Computed values

Sr2TiO3F2 (space group P4/nmm) was studied in r2SCAN+D3(BJ), where its volume equals 14 Å³ per atom.
Within r2SCAN meta-GGA, AlNiP (space group F4̄3m) is found to have a density of states within about 0.2 eV of the Fermi level of 0.148 states/eV per atom.
AuMoV₂ (space group P4/mmm) was studied in PET-OMat-S (machine-learned potential), where its shear modulus (Hill average) equals 60.04 GPa, its Young's modulus (Hill average) equals 162.3 GPa, its elastic constant C11 equals 274.6 GPa, its elastic constant C12 equals 147.5 GPa, its elastic constant C13 equals 143.6 GPa and its elastic constant C33 equals 228.5 GPa.
Within DFT (PBEsol), AlCoRuHf (space group Imm2) is found to have a bulk modulus of 204 GPa.
AlCuSSe (010) (space group Cc) (7.6 Å film) was studied in DFT-LDA (remark: doubtful: it includes the strain energy of another functional's geometry), where its surface energy equals 0.6 J/m².
The point defect V_I[0] (site 1 of 3) in Y₂H₂BrI₃ (space group P3m1) (32-atom cell, from the pure elements) was studied in r2SCAN+D3(BJ), where its formation energy equals 3.5 eV.
The point defect Mg_Nb in Nb₂C (space group P3̄m1) (1 in 18) was studied in HSE06 hybrid DFT, where its density of states within about 0.4 eV of the Fermi level equals 0.295 states/eV per atom.
Within r2SCAN+D3(BJ)-ATM+SOC, BaCu2GaS4 (space group I-42m) (remark: doubtful: it includes the strain energy of another functional's geometry) is found to have a formation energy of -1.0 eV per atom.
Within SevenNet-l3i5 (machine-learned potential), the point defect Ge_Si (5-fold site) in PdSrSi₃ (space group I4mm) (1 in 27) is found to have a substitution energy of 0.0 eV.
A neutral Ba vacancy in Ba2SrAg6 (space group P-31m) (27-atom cell) was studied in r2SCAN+SOC, where its density of states within about 0.4 eV of the Fermi level equals 0.353 states/eV per atom.
Within optPBE-vdW, a film with its surfaces parallel to the (101̄0) planes of Cr₂Ti (about 8 Å thick, with Fe for the outermost Cr) is found to have a density of states within about 0.2 eV of the Fermi level of 1.181 states/eV per atom, a spin polarisation near the Fermi level of -1.88 % and a largest spin moment on one atom of 1.150 μB.
Within DFT (PBEsol), a neutral Ge-on-As antisite (site 4 of 4) in a sheet of GeAs2 (48-atom cell) (remark: doubtful) is found to have a net spin moment of the cell of 0.500 μB and a largest spin moment on one atom of 0.089 μB.
Within PET-OMat-S (machine-learned potential), Cu₂NiMo (space group P4mm) is found to have a lowest optical phonon at the zone centre (negative if imaginary) of 130.1 cm⁻¹.
Within r2SCAN meta-GGA, the (11-20) surface of Mg2InN (space group R-3m) (8.0 Å film) is found to have a work function of 3.9 eV.
Within r2SCAN+D3(BJ), the (001) surface of Lu2ZrO5 (space group Cmcm) (16.1 Å film) is found to have an electron affinity of 1.1 eV.
Within r2SCAN+rVV10, Sn₂CdZnAs₄ (space group P1) (remark: doubtful: it includes the strain energy of another functional's geometry) is found to have a formation energy of -0.2 eV per atom.
A neutral In vacancy (site 1 of 2) in Y2In3Al3N8 (space group P-4) (32-atom cell) was studied in r2SCAN meta-GGA, where its net spin moment of the cell equals 1 μB and its largest spin moment on one atom equals 0.391 μB.
A neutral He interstitial in Y3Si2 (space group P4/mbm) (30-atom cell) was studied in r2SCAN meta-GGA, where its largest shift of a host atom equals 0.141 Å.
In₃YMg₂ (100) (space group Cmmm) (9.0 Å film) was studied in HSE06 hybrid DFT, where its theoretical band gap equals 0.0 eV.
A neutral In vacancy (4-fold site) in In2Ga4N5As (space group P3) (36-atom cell, from the pure elements) was studied in SevenNet-l3i5+D3(BJ) (machine-learned potential), where its formation energy equals 2.8 eV.
Within DFT (PBEsol), W₄Nb₅ (space group I4/mmm) is found to have a lowest optical phonon at the zone centre (negative if imaginary) of 111.0 cm⁻¹.
Within r2SCAN+D3(BJ)-ATM, the point defect In_Ti (site 2 of 2) in Ti₃Sr₂O₈ (space group C2/m) (1 in 6) (remark: doubtful: it includes the strain energy of another functional's geometry) is found to have a substitution energy of 7.1 eV.
Pd₇ZrAs₂ (100) (space group I4/mmm) (6.1 Å film) was studied in vdW-DF2 (remark: doubtful: it includes the strain energy of another functional's geometry), where its surface energy equals 0.9 J/m².
Within r2SCAN+D3(BJ), Sn₃NbTaS₇Se₃ (space group Cm) is found to have a volume of 24 Å³ per atom.
The point defect Au_Ag (site 5 of 5) in Cu₃Ag₅Co₄ (space group P3m1) (20% Au) was studied in PBEsol+SOC, where its density of states within about 0.4 eV of the Fermi level equals 0.760 states/eV per atom, its net spin moment of the cell equals 6.833 μB, its largest spin moment on one atom equals 1.756 μB and its largest orbital moment on one atom, in size equals 0.114 μB.
Within DFT (PBEsol), AlInCu₂S₄ (space group I4̄2m) is found to have a hole mass (harmonic mean over directions) of 0.357 m_e, a shear modulus (Hill average) of 30.12 GPa, a Young's modulus (Hill average) of 80.68 GPa, an elastic constant C11 of 108.9 GPa and an elastic constant C12 of 75.03 GPa.
A film with its surfaces parallel to the (110) planes of La₅CS₄ (about 13 Å thick ({210} on the underlying cubic axes), with Y for the outermost La) was studied in DFT (PBEsol), where its theoretical band gap equals 0.0 eV.
L12 Co₃Ta was studied in optB88-vdW, where its density of states within about 0.2 eV of the Fermi level equals 0.946 states/eV per atom and its mean Fermi velocity equals 2.669 10⁵ m/s.
A neutral P-on-As antisite (next to 2 Nb and 4 Ta) in TaNbAsP (space group P1) (24-atom cell, from the pure elements) was studied in DFT (PBEsol), where its formation energy equals -0.8 eV.
Ni substituting for Cu (site 9 of 10) in AgCu19 (space group P-1) (1 in 38) was studied in MS1, where its density of states within about 0.4 eV of the Fermi level equals 0.313 states/eV per atom.
The point defect Zn_Ge[0] in Al₃ZnCa₃Ge₂ (space group P6̄2m) (27-atom cell) was studied in LAK, where its density of states within about 0.4 eV of the Fermi level equals 0.303 states/eV per atom.
AlRuTi₅C₃ (space group R3m) was studied in HSE06 hybrid DFT, where its density of states within about 0.4 eV of the Fermi level equals 0.353 states/eV per atom.